Computed values

At the r2SCAN+rVV10 level, the reaction P-O + HBr → P-Br + H-O of one molecule with one P-O bond in borophosphosilicate glass (Si$_{28}$B$_{6}$P$_{4}$O$_{75}$, B:P:Si = 3:2:14) (at one 1.56 Å bond picked for a low transition state, with the attacked P bonded to 4 O, and the leaving O to 1 B and 1 P at an angle of 110° to the bond, before the molecule comes) (remark: the glass is a bond-switching model) shows a Bader charge of the attacked P of 3.74 e and a Bader charge of the leaving O of -1.58 e.